DFT results

HSE06 hybrid DFT gives the (101) surface of La2MgTe4 (space group I-42d) (ending in half a plane of La over Te, from the bulk band edges) an electron affinity (EA) of 3.0 eV. HSE06 hybrid DFT gives the (010) surface of Rb2UF6 (space group Cmcm) (ending in 2 F over 2 Rb, from the bulk band edges) an electron affinity (EA) of 1.8 eV. r2SCAN meta-GGA gives the (010) surface of Cd3O2S (space group Cc) (ending in CdO over S, from the bulk band edges) an electron affinity (EA) of 5.8 eV. r2SCAN+U gives the (10$\bar{2}$) facet of sodium iron double molybdate (space group C2/c) (top layer O, then O, from the bulk band edges) an electron affinity (EA) of 5.2 eV. r2SCAN+U predicts that the (001) facet of AgFeV$_{2}$O$_{7}$ (space group P$\bar{1}$) (top layer O, then Ag, from the bulk band edges) has an electron affinity (EA) of 5.3 eV. HSE06 hybrid DFT gives the (100) facet of CuAu-I-type Ga$_{2}$SbAs (top layer GaSb, then GaAs, from the bulk band edges) an electron affinity (EA) of 4.3 eV. HSE06 hybrid DFT gives the (10$\bar{1}$1) facet of Ba$_{3}$O$_{2}$S (space group P$\bar{3}$m1) (top layer a half layer of S, then Ba, from the bulk band edges) an electron affinity (EA) of 1.8 eV. HSE06 hybrid DFT gives the (010) facet of platinum pyrophosphate (space group P2$_{1}$/c) (top layer a half layer of Pt, then O, from the bulk band edges) an electron affinity (EA) of 5.2 eV. r2SCAN+U predicts that the (210) surface of MnSb2O4 (space group P42/mbc) (ending in 2 O (out of SbO2) over Sb (out of SbO2), Sb (out of SbO), O, O (out of SbO) and 2 Mn, from the bulk band edges) has an electron affinity (EA) of 3.8 eV. r2SCAN meta-GGA predicts that the (101) facet of terbium thiophosphate (space group I4$_{1}$/acd) (top layer 3 S, then Tb$_{2}$S$_{2}$, from the bulk band edges) (remark: 4f levels left out) has an electron affinity (EA) of 3.7 eV. r2SCAN meta-GGA predicts that the (10$\bar{1}$1) facet of BaCaMgF$_{6}$ (space group P$\bar{3}$1c) (top layer F, then F and Mg, from the bulk band edges) has an electron affinity (EA) of 1.2 eV. HSE06 hybrid DFT gives the (001) facet of K$_{4}$P$_{2}$S$_{6}$·4H$_{2}$O (space group P2$_{1}$/c) (top layer 2 H, then SO and S, from the bulk band edges) an electron affinity (EA) of 1.5 eV.